Calculated properties

With r2SCAN with HSE06 band edges, we obtain for a zirconium-on-lanthanum substitution (Zr_La) in rhombohedral La₆MoO₁₂ (R3̄, no. 148) (remark: further charges may be stable) a PL FWHM (300 K, hole capture, initial charge 0) of 0.62 eV.
Calculations on the (10-11) surface of Mg2ZnSb2 (P3m1) (ending in Zn over Sb and, on the other side, ending in Mg over Sb) with r²SCAN yield an averaged surface energy E_surf of 0.36 J/m² and a mean surface stress (f_xx + f_yy)/2 (tension positive) of 0.6 N/m.
With r²SCAN, we obtain for the (013) face of orthorhombic Ba₃Al₂Si₂ (Immm, no. 71) (Ba termination above Al) an electron work function of 1.86 eV.
Calculations on F on O's site in Ca5Ga6O14 (Cmc21) (site 8b at 0.16 0.15 0.91) with r2SCAN with HSE06 band edges yield a zero-phonon line (ZPL) for hole capture at q = 0 of 4.14 eV, a d_FC (hole capture, initial charge state 0) of 2.08 eV, an avg. phonon energy (h⁺ capture at q = 0) of 44 meV, a Huang–Rhys factor (lower bound) for hole capture in the 0 charge state of 46.9, a classical barrier ΔE_b for non-radiative hole capture in the 0 charge state of 0.51 eV and a luminescence peak if a centre of charge 0 captures a hole radiatively of 2.06 eV.